When the gas-phase dissociative electron attachment e⁻ + SiF2(OSiH3) → SiF(OSiH3)⁻ + F is calculated with B2GP-PLYP-D3(BJ)//ωB97X-D3(BJ) (remark: not checked against measurements), the thermochemical threshold at 0 K is 4.38 eV. We ran r²SCAN-D4//ωB97X-D3(BJ) on electron-impact dissociative attachment of SiFCl2I gas forming SiCl2I and F⁻ (remark: not checked against measurements) and found that its thermochemical threshold at 0 K is 2.98 eV. We ran PBE0-D3(BJ)//ωB97X-D3(BJ) on the gas-phase dissociative ionization e⁻ + GaMe(OMe)2 → GaMe(OMe)⁺ + OCH3 + 2 e⁻ (remark: not checked against measurements) and found that its thermochemical threshold at 0 K is 10.23 eV. We ran ωB97M-V//ωB97X-D3(BJ) on H⁻ formation from gaseous PHBr2 by electron-induced ion-pair dissociation, leaving PBr2⁺ (remark: not checked against measurements) and found that its thermochemical threshold at 0 K is 10.67 eV. We ran ωB97M-V//ωB97X-D3(BJ) on the gas-phase dissociative ionization e⁻ + ZrCp(NH2) → Zr(NH2)⁺ + Cp + 2 e⁻ (remark: not checked against measurements) and found that its thermochemical threshold at 0 K is 10.51 eV. When the gas-phase ion-pair formation e⁻ + Hf(tBu)(OMe)3 → Hf(OMe)3⁺ + tBu⁻ + e⁻ is calculated with PBE0-D3(BJ)//ωB97X-D3(BJ) (remark: not checked against measurements), the thermochemical threshold at 0 K is 8.95 eV. We ran r²SCAN-D4//ωB97X-D3(BJ) on the gas-phase dissociative ionization e⁻ + HfCl3(StBu) → HfCl2(StBu) + Cl⁺ + 2 e⁻ (remark: not checked against measurements) and found that its thermochemical threshold at 0 K is 18.33 eV. We ran CCSD(T)//ωB97X-D3(BJ) on the gas-phase dissociative ionization e⁻ + Me2SO2 → CH3SO2CH2 + H⁺ + 2 e⁻ (parent molecule: dimethyl sulfone) (remark: not checked against measurements) and found that its thermochemical threshold at 0 K is 18.04 eV. When the gas-phase dissociative electron attachment e⁻ + MgCl(SMe) → MgCl + SMe⁻ is calculated with r²SCAN-D4//ωB97X-D3(BJ) (remark: not checked against measurements), the thermochemical threshold at 0 K is 1.32 eV. When Br⁻ formation from gaseous AlHBr by electron-induced ion-pair dissociation, leaving AlH⁺ is calculated with r²SCAN-D4//ωB97X-D3(BJ) (remark: not checked against measurements), the thermochemical threshold at 0 K is 8.03 eV. When O⁻ formation from gaseous CrO2(NH2)2 by electron-induced ion-pair dissociation, leaving CrO(NH2)2⁺ is calculated with ωB97M-V//ωB97X-D3(BJ) (remark: not checked against measurements; unsure, as CCSD(T) disagrees; the double hybrid and the other functionals disagree; a structure keeps a stray imaginary mode), the thermochemical threshold at 0 K is 10.99 eV. We ran r²SCAN-D4//ωB97X-D3(BJ) on electron-impact dissociative attachment of SbHF2 gas forming SbHF and F⁻ (remark: not checked against measurements) and found that its thermochemical threshold at 0 K is 1.34 eV. We ran PBE0-D3(BJ)//ωB97X-D3(BJ) on the gas-phase ion-pair formation e⁻ + SbHMe → SbMe⁺ + H⁻ + e⁻ (remark: not checked against measurements) and found that its thermochemical threshold at 0 K is 9.95 eV. When the gas-phase dissociative electron attachment e⁻ + SiH3(OiPr) → SiH3 + OiPr⁻ is calculated with CCSD(T)//ωB97X-D3(BJ) (remark: not checked against measurements), the thermochemical threshold at 0 K is 2.97 eV. We ran B2GP-PLYP-D3(BJ)//ωB97X-D3(BJ) on the gas-phase dissociative electron attachment e⁻ + Si(NH2)(NMe2)2 → Si(NH2)(NMe2) + NMe2⁻ (remark: not checked against measurements) and found that its thermochemical threshold at 0 K is 1.41 eV. When the gas-phase electron-impact dissociative ionization NiF + e⁻ → Ni⁺ + F + 2e⁻ is calculated with r²SCAN-D4//ωB97X-D3(BJ) (remark: not checked against measurements; an electronic state is unsure), the thermochemical threshold at 0 K is 12.66 eV. When the gas-phase dissociative electron attachment e⁻ + Pt(CO)2(CNMe) → Pt(CO)(CNMe)⁻ + CO (CNMe: methyl isocyanide) is calculated with PBE0-D3(BJ)//ωB97X-D3(BJ) (remark: not checked against measurements), the thermochemical threshold at 0 K is 0.29 eV. When the gas-phase dissociative electron attachment e⁻ + SiCl2(OEt) → SiCl2 + OEt⁻ is calculated with B2GP-PLYP-D3(BJ)//ωB97X-D3(BJ) (remark: not checked against measurements), the thermochemical threshold at 0 K is 1.50 eV. We ran ωB97M-V//ωB97X-D3(BJ) on the gas-phase electron-impact dissociative ionization AlCl + e⁻ → Al⁺ + Cl + 2e⁻ (remark: not checked against measurements) and found that its thermochemical threshold at 0 K is 10.96 eV. When the gas-phase dissociative ionization e⁻ + IF → I + F⁺ + 2 e⁻ is calculated with ωB97M-V//ωB97X-D3(BJ) (remark: not checked against measurements), the thermochemical threshold at 0 K is 20.08 eV. We ran r²SCAN-D4//ωB97X-D3(BJ) on the gas-phase dissociative electron attachment e⁻ + C3F8 → i-C3F7 + F⁻ (parent molecule: octafluoropropane) (remark: not checked against measurements) and found that its thermochemical threshold at 0 K is 1.54 eV. When the gas-phase dissociative electron attachment e⁻ + TiMeCl → TiMe⁻ + Cl is calculated with B2GP-PLYP-D3(BJ)//ωB97X-D3(BJ) (remark: not checked against measurements), the thermochemical threshold at 0 K is 4.28 eV. When H⁺ fragment ion production via e⁻ + GaH2(OH2) → GaH(OH2) + H⁺ + 2e⁻ in the gas phase is calculated with r²SCAN-D4//ωB97X-D3(BJ) (remark: not checked against measurements), the thermochemical threshold at 0 K is 15.57 eV. When the gas-phase ion-pair formation e⁻ + InF2(NH2) → InF(NH2)⁺ + F⁻ + e⁻ is calculated with CCSD(T)//ωB97X-D3(BJ) (remark: not checked against measurements), the thermochemical threshold at 0 K is 9.11 eV.